{"compound": "a layer of atomic F on the Si-terminated C49-TiSi2(021) surface", "system": "axes a < c < b, 9.8 F atoms/nm²", "method": "BEEF-vdW on rescaled rev-vdW-DF2 geometries", "remark": "the same calculation in rev-vdW-DF2 missed its lab check on pure metals; the real surface would probably be partly covered by its own adatoms", "E_ads per F atom vs. gas-phase HF − ½ H2, negative when exothermic [eV]": -1.29}
{"compound": "layer of atomic F on the Si-terminated tetragonal WSi2(112) surface", "system": "9.7 fluorine atoms per square nanometer", "method": "rev-vdW-DF2", "remark": "this method missed its lab check on pure metals; metastable, as a structure with another adatom moved lies lower", "E_ads per F atom vs. gas-phase HF − ½ H2, negative when exothermic [eV]": -1.28}
{"compound": "a layer of atomic F on the Rh(100) surface", "system": "5.2 F atoms/nm²", "method": "RPBE on rescaled rev-vdW-DF2 geometries", "remark": "the same calculation in rev-vdW-DF2 missed its lab check on pure metals", "E_ads per F atom vs. gas-phase HF − ½ H2, negative when exothermic [eV]": 0.10}
{"compound": "layer of atomic F on the Al-terminated γ-TiAl(110) surface", "system": "indices of the four-atom cell, 10.2 F atoms/nm²", "method": "BEEF-vdW on rescaled rev-vdW-DF2 geometries", "remark": "the same calculation in rev-vdW-DF2 missed its lab check on pure metals", "E_ads per F atom vs. gas-phase HF − ½ H2, negative when exothermic [eV]": -1.73}
{"compound": "a layer of atomic F on the Si-terminated hexagonal MoSi2(10-11) surface", "system": "5.6 F atoms/nm²", "method": "BEEF-vdW on rescaled rev-vdW-DF2 geometries", "remark": "the same calculation in rev-vdW-DF2 missed its lab check on pure metals", "E_ads per F atom vs. gas-phase HF − ½ H2, negative when exothermic [eV]": -1.24}
{"compound": "layer of atomic F on the Ni-terminated δ-Ni2Si(100) surface", "system": "b < a < c convention, F loading 9.6 atoms/nm²", "method": "r2SCAN+rVV10 on rescaled rev-vdW-DF2 geometries", "remark": "the same calculation in rev-vdW-DF2 missed its lab check on pure metals; the clean slab may be magnetic; the layer reconstructs the surface, and other reconstructions may be lower; metastable, as a structure with another adatom moved lies lower", "E_ads per F atom vs. gas-phase HF − ½ H2, negative when exothermic [eV]": -0.75}